rock-salt SrS | r2SCAN+rVV10 (remark: of the electrons alone, at long wavelengths) | refraction index 2.08 | refractive index anisotropy (Δn) 0.000 [observed: refractive index 2.107 (at 589 nm, 298 K)]
alpha-P₄S₃ | r2SCANh | calculated minimum direct band gap 3.54 eV